AgHf4N3 (R-3m) was studied in r²SCAN, where its mean atomic volume equals 13.8 A^3/atom.
Y3Mg3Ag2Au (No. 189) was studied in r²SCAN, where its mean atomic volume equals 23.2 A^3/atom.
Sc2HfSe4 (No. 65) was studied in r²SCAN, where its mean atomic volume equals 22.5 A^3/atom.
Eu5Mn2O12 (No. 12) was studied in r²SCAN, where its mean atomic volume equals 13.2 A^3/atom.